| crystal | symmetry | case | theory | calculated band-gap energy [eV] |
|---|---|---|---|---|
| SnTiSiGeO7 | No. 1 | at the lattice parameters of SnHfSiGeO7 | optB88-vdW | 1.70 |
| AgY2Sc | No. 123 | - | HSE06 | 0.00 |
| Mo3Si4Ge2 | No. 5 | - | HSE06 | 0.46 |
| YLu2F3Br6 | No. 12 | [001] axis strained uniaxially by -0.5% | rVV10 | 3.39 |
| MgCd3SeTe3 | No. 160 | - | PBEsol | 0.77 |
| Mg2Cd3Se5 | No. 166 | strained +1.8% in shear between [1-100] and [11-20] | r2SCAN+D4 | 0.74 |
| Ga4P3Bi | No. 160 | - | AM05 | 0.00 |
| Cd2SeTe | No. 115 | [001] axis strained uniaxially by -0.75% | PBE0 | 1.77 |